Computed values

1. cubic Co3Rh in Pm-3m: r2SCAN meta-GGA (remark: doubtful) volume 11.9 Å³ per atom
2. orthorhombic IrLa3 in Pnma: GGA-PBEsol volume 29.6 Å³ per atom
3. monoclinic Cd4OSe2S in Pc: SevenNet-l3i5+D3(BJ) (machine-learned potential) volume 24.2 Å³ per atom
4. Zr2FeIn in P4/mmm: MACE-MPA-0 (machine-learned potential) volume 19.3 Å³ per atom